Simulation summary

At the PBEsol ΔSCF on r2SCAN geometries level, V_B-Si_B in h-BN [P6₃/mmc] (at the measured lattice, charge 0, atom: B with 2 N at 1.41 to 1.44 Å and 1 Si at 2.00 Å, 2.0 Å from the defect) (remark: such values missed their lab check, which had only other elements) shows a B 1s core-level binding energy shift from the defect-free crystal of -1.24 eV.